At the DFT-PBE level, B20 ruthenium monosilicide shows a bulk modulus of 208 GPa. At the PET-OMAD-S+D3(BJ) (machine-learned potential) level, ordered InSe0.75S0.25 (P3m1, trigonal) shows a bulk modulus of 36 GPa. At the PET-OMat-S (machine-learned potential) level, Mn3NCl3 (Pm-3m) shows a bulk modulus of 58 GPa. At the revPBE level, TaIrO4 (Cmmm) shows a bulk modulus of 243 GPa. According to DFT (LDA), WMoS4 (P-6m2) has a bulk modulus of 63 GPa. At the MACE-MPA-0 (machine-learned potential) level, WVGe2Si2 (P4mm, tetragonal) shows a bulk modulus of 168 GPa. At the PET-OMat-S (machine-learned potential) level, TiTa6 (R-3, rhombohedral) shows a bulk modulus of 176 GPa. At the MACE-MPA-0+D3(BJ) (machine-learned potential) level, hafnium germanate (P21212, orthorhombic) shows a bulk modulus of 189 GPa. When HfGeO4 (I41/a) is measured, the bulk modulus is 242 GPa.